First-principles data

compound  space group  observed  functional  remark  formation energy [eV per atom]
CaBe2Sb2  P-3m1  -  PET-OMAD-S (machine-learned potential)  -  -0.31
KZnSb  P63mc, no. 186  -  r2SCAN+rVV10  doubtful: it includes the strain energy of another functional's geometry  -0.37
rhombohedral Sb2Se3  R-3m  Sb2Se3 (orthorhombic, Pnma): formation enthalpy -127 kJ/mol, or -0.263 eV/atom  PBE+D3(BJ)  -  -0.27
TiCo3Al2  P-3m1, no. 164  -  PET-OMat-S (machine-learned potential)  -  -0.60
MgScCH  P4/mmm, no. 123  -  PBEsol  -  -0.36
antifluorite sodium monoxide  -  formation enthalpy -414.22 kJ/mol (298.15 K)  MACE-MPA-0 (machine-learned potential)  -  -1.30
ordered InAs0.5Sb0.5  P-4m2, no. 115  -  PBE  -  -0.16
Ti3CN2  P-3m1, no. 164  -  PBE  -  -1.48
Sn2GeC2  R3m, no. 160  -  MACE-MPA-0 (machine-learned potential)  -  0.69
CaBi3  Pm-3m, no. 221  -  rSCAN  doubtful: it includes the strain energy of another functional's geometry  -0.38
ordered PbHf0.5Ti0.5O3  Fm-3m, no. 225  -  PBE  -  -2.36
ordered In0.5Ga0.5P  P3m1, no. 156  -  PBEsol  -  -0.26
PtInAl  F-43m, no. 216  -  PET-OMat-S (machine-learned potential)  -  -0.60
ordered AlSe0.5S0.5  P63mc, no. 186  -  PET-MAD-S 1.6+D3(BJ) (machine-learned potential)  -  -0.93
Zr3Al3C5  P63/mmc, no. 194  -  PET-MAD-S 1.6 (machine-learned potential)  -  -0.73
CuBrCl  Imm2, no. 44  -  rev-vdW-DF2  -  -0.53